orthorhombic Al3B5N8 (No. 25) by PBE0 -> computed bandgap energy 4.92 eV